Simulation summary

When the neutral Al vacancy (VAl) (next to 8 Al and 1 Fe) in Al11FeLa [P-1, triclinic] (26-atom cell, from the pure elements) is calculated with PBEsol, the ΔE_f is 0.83 eV.
When a (101) film of Co4Fe2CGe2 (about 12 Å thick ({111} on the underlying cubic axes), with Pt for the outermost Co) is calculated with PBEsol, the ⟨d_NN⟩ is 2.013 Å, the thickness between the outermost atoms is 11.27 Å and the distance from a substituted site to the nearest host atom in the film is 2.049 Å.
We ran HSEsol on a Cu2Co(11-20) slab [P-6m2, hexagonal] (7.4 Å film) and found that its E_vac − E_F is 4.38 eV.
We ran PBEsol on Bi incorporated on the Cd sublattice (BiCd) (site 5 of 6) in Cd6MgSe3Te4 [R3m, rhombohedral] (1 in 18) (remark: doubtful) and found that its total magnetic moment per cell is 0.333 Bohr magnetons and its largest on-site spin moment is 0.096 Bohr magnetons.